Simulation summary

vacancy-ordered double perovskite Cs2WCl6 was studied in PET-OMAD-S (machine-learned potential), where its enthalpy of formation equals -1.43 eV atom⁻¹. In experiments on it, the formation enthalpy is -1446 kJ/mol (298 K, combustion calorimetry).